At the vdW-DF3-opt1 level, Ca2PtSi [P21/m] shows a density of states within about 0.4 eV of the Fermi energy of 0.545 states/eV per atom.
According to DFT-r2SCAN, AuAg₄In (010) [Cmmm, No. 65] (12.5 Å slab) has a calculated band gap of 0.00 eV.
According to PET-OMat-S (machine-learned potential), CoNi₃Cu₄ [Fmm2, No. 42] has a formation energy of 0.10 eV per atom.
At the PET-OMAD-S (machine-learned potential) level, YSc2Hf3C6 [C2/m] shows a bulk modulus B0 of 187 GPa.
At the DFT-PBEsol level, Mn₂ZrWO₈ [Cmmm, No. 65] (remark: not the ground state) shows a frequency of the lowest Γ-point optical mode (negative values denote imaginary frequencies) of 45.53 1/cm.
At the DFT-r2SCAN level, ordered TiNi₆Al₀.₅Ga₀.₅ [I4/mmm, No. 139] shows a density of states within about 0.4 eV of the Fermi energy of 0.740 states/eV per atom and an enthalpy of mixing ΔH_mix from the P4/mmm end members TiNi₆Ga and TiNi₆Al of 0.813 meV atom⁻¹.
At the vdW-DF3-opt2 level, the (100) surface of LaAgCuGe2 [I-4m2] (4.3 Å film) shows an electron work function of 4.03 eV.
According to DFT-PBEsol, TiMoAl₂ [Imm2, No. 44] has a density of states within about 0.2 eV of the Fermi energy of 0.716 states/eV per atom and an average vF of 2.619 10⁵ m/s.
At the DFT-HSE06 level, a neutral S vacancy defect (Vac_S) (site 8 of 8) in a sheet of ordered Hf₀.₂₅Zr₀.₅Ti₀.₂₅S₂ (36-site supercell, all Δμ = 0 relative to the elemental phases) (remark: doubtful: it includes the strain energy of another functional's geometry) shows a defect formation enthalpy ΔHf of 2.56 eV.
According to DFT-r2SCAN, a substitutional P impurity at the Se site (P_Se) in ZnIr₂Se₄ [I4₁/amd, No. 141] (1-in-16 replacement) has an a-axis length of 7.403 Å, a c of 10.49 Å, a mean dopant-site bond length (CN = 4) of 2.359 Å and a per-atom volume change ΔV/V0 of -0.923 %.
According to DFT-PBEsol, Ba2Sr2Au4As3P [C2] (remark: doubtful: it relaxed to a cell whose proportions differ from the given one's by over 8%) has a formation energy of -0.84 eV per atom.
At the DFT-r2SCAN level, a neutral N vacancy defect (Vac_N) in Hf₂TiInN [P4/mmm, No. 123] (30-site supercell, all Δμ = 0 relative to the elemental phases) (remark: doubtful: it includes the strain energy of another functional's geometry) shows a defect formation enthalpy ΔHf of 3.83 eV.
According to WC, Ca₃Cu₂O₅ (010) [Immm, No. 71] (3.8 Å slab) (remark: doubtful: the gap is so narrow that the bands may be crossed or inverted) has a calculated band gap of 0.06 eV.
At the DFT-r2SCAN level, SrMg₂Y (110) [P4/mmm, No. 123] (13.9 Å slab) shows a γ_surf of 0.75 J/m2.
At the DFT-r2SCAN level, a substitutional Te impurity at the Ga site (Te_Ga) in GaN (1-in-18 replacement) shows a substitution energy E_sub of 7.19 eV.
At the mBEEF level, the (100) surface of Pt2Pd3Zn2 [C2/m] (4.4 Å film) (remark: doubtful: it includes the strain energy of another functional's geometry) shows a γ_surf of 1.64 J/m2.
At the LAK level, a neutral Pt vacancy defect (Vac_Pt) in CaPt₄P₂ [P4₂/mnm, No. 136] (simulation box of 28 atoms) shows a density of states within about 0.4 eV of the Fermi energy of 0.428 states/eV per atom.
At the DFT-HSE06 level, a (110) film of Ti4AgZn (about 8 Å thick, with Au for the outermost Ag) shows a magnetic moment per atom of 0.43 μB/atom.
According to DFT-r2SCAN, stannite-type Cu₂CdSiTe₄ (100) (12.2 Å slab) (remark: doubtful: it includes the strain energy of another functional's geometry) has a γ_surf of 0.65 J/m2.
According to MS0, PbSnPo₂ (11-20) [R-3m, No. 166] (4.6 Å slab) (remark: doubtful: it includes the strain energy of another functional's geometry) has a γ_surf of 0.23 J/m2.
At the LDA+SOC level, Hf₄Zr₂CN₅ (010) [C2/m, No. 12] (14.5 Å slab) shows a density of states within about 0.2 eV of the Fermi energy of 0.352 states/eV per atom.
At the DFT-r2SCAN level, ordered Hg₀.₇₅Zn₀.₂₅S (010) [Cm, No. 8] (8.1 Å slab) shows a calculated band gap of 1.31 eV.
At the DFT-r2SCAN level, a substitutional Cr impurity at the Mn site (Cr_Mn) in Rb₃MnH₅ [I4/mcm, No. 140] (1-in-4 replacement) (remark: not the ground state) shows an a-axis length of 7.883 Å, a c of 12.14 Å, a mean dopant-site bond length (CN = 4) of 1.765 Å and a per-atom volume change ΔV/V0 of 0.157 %.
According to DFT-r2SCAN, CsCaSbCl₆ (11-20) [P312, No. 149] (10.5 Å slab) has an EA of 3.45 eV.
At the DFT-r2SCAN level, Ru₂Co₂CuAl₅ [P4/mmm, No. 123] shows a density of states within about 0.4 eV of the Fermi energy of 0.383 states/eV per atom.
According to DFT-PBEsol, antiperovskite Ba₃SnO has a formation energy of -1.46 eV per atom.
At the DFT (LDA) level, an ultrathin sheet of NbSe₂IBr [P-1, No. 2] (2-layer slab) shows an EA of 4.39 eV.
According to HLE17, UPdCu₄ [F-43m, No. 216] has a calculated electronic gap between occupied and empty levels of 0.092 eV.
At the DFT-PBEsol level, CoCuSn₄ [R-3m, No. 166] (remark: without LO-TO splitting) shows a top zone-centre optical mode of 194 1/cm.
At the DFT (LDA) level, the (101) surface of ScTi4Rh5 [P4/mmm] (11.7 Å film) (remark: doubtful: it includes the strain energy of another functional's geometry) shows a γ_surf of 2.58 J/m2.
At the r²SCAN+D3(BJ)-ATM level, a substitutional Sr impurity at the Ba site (Sr_Ba) in BaAu₄Bi [F-43m, No. 216] (12.5% Sr-doped) shows a density of states within about 0.4 eV of the Fermi energy of 0.284 states/eV per atom.
At the DFT-r2SCAN level, a substitutional Zn impurity at the Si site (Zn_Si) in alpha-cristobalite SiO₂ (1-in-8 replacement) shows a substitution energy E_sub of 9.65 eV.